Computed values

Compound & Symmetry & System & Theory & Remark & Result & lab value \\
\hline
CoNi3B2 & Fmm2 & (110) surface, 5.4 Å film & GGA-PBE & - & density of states within about 0.2 eV of the Fermi level 0.948 states/eV per atom; spin polarisation near the Fermi level -25.36 %; largest spin moment on one atom 1.001 μB & - \\
Al$_{3}$NPSb & Cm, No. 8 & (010) face, thickness t = 3.6 Å & r²SCAN & - & surface energy 0.47 J/m2 & - \\
InGaAsSb & R3m & - & r²SCAN & - & density of states within about 0.2 eV of the Fermi level 0.068 states/eV per atom & - \\
MgGa$_{2}$GeN$_{4}$ & I-4, No. 82 & neutral Mg vacancy, relative to the pure elements, supercell of 40 atoms & MACE-MPA-0 (machine-learned potential) & - & formation energy 5.34 eV & - \\
Ge$_{3}$CSi$_{12}$ & R3, No. 146 & - & GGA-PBE & - & density of states within about 0.4 eV of the Fermi level 0.184 states/eV per atom; energy of mixing from GeSi3 and CSi3 in the R-3 structure 49.55 meV/atom & - \\
ThCr2Si2-type LaCo$_{2}$P$_{2}$ & I4/mmm, No. 139 & Cl substitutional on P, 10% Cl doping & AM05 & - & density of states within about 0.4 eV of the Fermi level 0.872 states/eV per atom & - \\
Hf$_{2}$CN & C2/m, No. 12 & (100) face, thickness t = 4.9 Å & GGA-PBE & - & surface energy 3.40 J/m2 & - \\
CuZnS2 & P-4m2 & neutral S vacancy, 32-atom cell, from the pure elements & GGA-PBEsol & - & formation energy 1.33 eV & - \\
Mg$_{3}$P$_{2}$ & Pn-3m, No. 224 & - & rSCAN & - & formation energy -0.64 eV/atom & Mg3P2 (Ia-3): formation enthalpy -464.6 kJ/mol (298 K, relative to white phosphorus) \\
β-Ti3Au & Pm-3n & neutral Ti vacancy, 32-atom cell & r²SCAN & - & density of states within about 0.4 eV of the Fermi level 1.089 states/eV per atom & - \\
wurtzite ZnS & P6$_{3}$mc, No. 186 & - & PBE+D3 & - & calculated band gap 2.06 eV & band gap 3.91 eV (2H, 2 K, gap at Gamma) \\
HfZr3CN3 & R3m & Sc substituting for Zr (site 2 of 3), 1 in 12 & GGA-PBE & - & density of states within about 0.4 eV of the Fermi level 0.288 states/eV per atom & - \\
TaAsO5 & P4/nmm & neutral O vacancy (next to 2 Ta), 28-atom cell & GGA-PBE & - & mean outward shift of the defect site's first shell of neighbours 0.107 Å; largest shift of a host atom 0.200 Å & - \\
Zn$_{3}$S$_{2}$Se & Imm2, No. 44 & (010) face, thickness t = 17.3 Å & HSE06@PBE & - & calculated band gap 2.97 eV & - \\
TaNb$_{2}$N$_{3}$ & - & thin film exposing the (10-10) face, t$_{film}$ ≈ 7 Å, surface ∥ parent {11-20}_hex & HSEsol & - & work function 4.25 eV & - \\
Pt$_{2}$Pd$_{2}$Se$_{4}$TeS$_{3}$ & - & nanosheet & MS2 & doubtful & ionization potential 5.63 eV & - \\